Computed values

When a free-standing 0.87 nm diameter [100] nanowire of Ag in Fm-3m (14 atoms per repeat) is calculated with RPBE on rescaled r2SCAN geometries, the electronic density of states at the Fermi energy, N(EF) is 0.516 states/(eV atom).
We ran PBEsol on randomly distributed Al vacancies in CuAl2 (copper dialuminide) in I4/mcm (6.2 defects per 100 lattice sites, i.e. 9% of the Al sublattice) and found that its electronic density of states at the Fermi energy, N(EF) is 0.37 states/(eV atom).
When randomly placed Hf atoms on Si sites in Hf2Si in I4/mcm (6.2 per 100 lattice sites, or 19% of the Si sites) is calculated with PBEsol, the electronic density of states at the Fermi energy, N(EF) is 0.61 states/(eV atom).
We ran r2SCAN on PBEsol geometries on random substitution of silicon by tantalum in TaSi2 (tantalum disilicide) in P6222 (3.2 defects per 100 lattice sites, i.e. 5% of the Si sublattice) and found that its electronic density of states at the Fermi energy, N(EF) is 0.36 states/(eV atom).
We ran r2SCAN on PBEsol geometries on randomly placed Al vacancies in Al2Y in Fd-3m (5.9 per 100 lattice sites, or 9% of the Al sites) and found that its electronic density of states at the Fermi energy, N(EF) is 0.58 states/(eV atom).
When randomly distributed Al vacancies in Al6Re in Cmcm (6.1 defects per 100 lattice sites, i.e. 7% of the Al sublattice) is calculated with LDA on PBEsol geometries (remark: the perfect host distorts too; many defects may have changed form on relaxing; not fully relaxed), the electronic density of states at the Fermi energy, N(EF) is 0.36 states/(eV atom).
When random substitution of tantalum by aluminum in Ta2N (tantalum heminitride) in P-3m1 (3.0 defects per 100 lattice sites, i.e. 5% of the Ta sublattice) is calculated with LDA on PBEsol geometries, the electronic density of states at the Fermi energy, N(EF) is 0.38 states/(eV atom).
We ran PBEsol + non-self-consistent spin-orbit coupling on rescaled r2SCAN geometries on a self-supporting film (orientation (101), thickness 1.78 nm) of WSi2 (tungsten silicide) in I4/mmm (18 atomic layers thick, Si surface and W subsurface layers on each side, 0.99 Å apart before relaxation) and found that its electronic density of states at the Fermi energy, N(EF) is 0.395 states/(eV atom).
We ran RPBE on rescaled r2SCAN geometries on a self-supporting film (orientation (100), thickness 0.21 nm) of TiN (titanium mononitride) in Fm-3m (1 monolayer) and found that its electronic density of states at the Fermi energy, N(EF) is 0.888 states/(eV atom).
We ran RPBE on rescaled PBEsol geometries on a self-supporting film (orientation (111), thickness 1.4 nm) of Co (cobalt metal) in Fm-3m (number of atomic layers N = 7) and found that its electronic density of states at the Fermi energy, N(EF) is 1.40 states/(eV atom).
When a self-supporting film (orientation (111), thickness 1.72 nm) of ZrN (zirconium mononitride) in Fm-3m (13-layer slab, Zr-terminated on both sides) is calculated with r2SCAN (remark: magnetic here, unlike the bulk, perhaps spuriously; functionals differ widely on its moments), the electronic density of states at the Fermi energy, N(EF) is 0.412 states/(eV atom).
When randomly placed Mo atoms on Si sites in MoSi2 in I4/mmm (3.2 per 100 lattice sites, or 5% of the Si sites) is calculated with r2SCAN on PBEsol geometries (remark: run without spin, though such a defect may be magnetic), the electronic density of states at the Fermi energy, N(EF) is 0.21 states/(eV atom).
When a free-standing 1.13 nm thick (110) film of CoSi2 in Fm-3m (6 atomic layers, with 5 O atoms/nm² adsorbed in an ordered layer on the top face) is calculated with PBEsol on rescaled r2SCAN geometries, the density of states at the Fermi energy per conductor atom is 0.476 states/(eV atom).
We ran PBEsol on randomly distributed Si vacancies in TiSi (titanium monosilicide) in Pnma (6.2 defects per 100 lattice sites, i.e. 12% of the Si sublattice) and found that its electronic density of states at the Fermi energy, N(EF) is 0.72 states/(eV atom).
When a self-supporting film (orientation (110), thickness 2.23 nm) of NiAl (nickel monoaluminide) in Pm-3m (number of atomic layers N = 11) is calculated with RPBE on rescaled r2SCAN geometries, the electronic density of states at the Fermi energy, N(EF) is 0.463 states/(eV atom).
We ran PBEsol + non-self-consistent spin-orbit coupling on rescaled r2SCAN geometries on a self-supporting film (orientation (111), thickness 3.02 nm) of W (wolfram) in Im-3m (number of atomic layers N = 33) and found that its electronic density of states at the Fermi energy, N(EF) is 0.436 states/(eV atom).